Q: What does PBEsol+SOC give for CoNi3Al2 (P2/m)?
A: The density of states within about 0.2 eV of the Fermi level is 0.895 states/eV per atom, the largest spin moment on one atom is 1.393 μB and the largest orbital moment on one atom, in size is 0.086 μB.

Task: estimate the r2SCAN result for CdHgTe2 (R3m, rhombohedral).
Answer: lowest optical phonon at the zone centre (negative if imaginary) 23.00 cm⁻¹ and lattice thermal conductivity across the c axis at 300 K 1.567 W/(m K)

Task: estimate the PET-MAD-S 1.6 (machine-learned potential) result for WMoRu6 (P-6m2, hexagonal).
Answer: volume 14.0 Å³ per atom

Task: estimate the LDA result for Al4AsBi3 (Pmm2, orthorhombic).
Answer: lowest optical phonon at the zone centre (negative if imaginary) 41.84 cm⁻¹